Simulation summary

compound  space group  functional  result
triclinic Ra2V3HP6O22  P-1  r2SCAN+U  convex hull distance ΔE_hull 0.0 meV/atom; density 4.26 g cm⁻³; SOC-corrected formation energy -2.679 eV atom⁻¹
trigonal FrCm(SeO4)2  P-3  r2SCAN shifted to the HSE06 gap  index of refraction at 589 nm for light polarized perpendicular to the c-axis 1.65; real part of the refractive index for E ∥ c at 589 nm 1.67
triclinic BaAg2VSe3S  P1  r2SCAN+rVV10  elastic constant C24 1.6 GPa; elastic constant C25 -5.0 GPa; elastic constant C26 -2.7 GPa; elastic constant C34 2.9 GPa; elastic constant C35 -4.4 GPa; elastic constant C36 -2.8 GPa
rhombohedral ScInO3  R-3  r2SCAN meta-GGA  elastic constant C15 -0.3 GPa